DFT results

[HSE] La2PdCu [#123]: bulk modulus B_0 = 60 GPa
[GGA-PBEsol] La2Au2SbP [#156]: bulk modulus B_0 = 88 GPa
[PET-MAD-S 1.6 (machine-learned potential)] Mg2HgGe [#225]: bulk modulus B_0 = 60 GPa
[GGA-PBEsol] Ta5Mo [#12]: bulk modulus B_0 = 217 GPa
[GGA-PBEsol] LaCuGaAl2 [#44]: bulk modulus B_0 = 87 GPa
[GGA-PBEsol] Cu5Ge [#12]: bulk modulus B_0 = 156 GPa
[PET-MAD-S 1.6 (machine-learned potential)] Sc4AsSbPBi [#10]: bulk modulus B_0 = 76 GPa
[GGA-PBEsol] HfTiPd6Zn4 [#139]: bulk modulus B_0 = 167 GPa
[PET-MAD-S 1.6 (machine-learned potential)] Rb2AuI [#63]: bulk modulus B_0 = 11 GPa
[HSE] ZrGa2Al [P4/mmm]: bulk modulus B_0 = 103 GPa
[GGA-PBEsol] CaCuAl [#139]: bulk modulus B_0 = 52 GPa
[PET-OMat-S+D3(BJ) (machine-learned potential)] BeCd3Se2Te2 [Pmm2]: bulk modulus B_0 = 50 GPa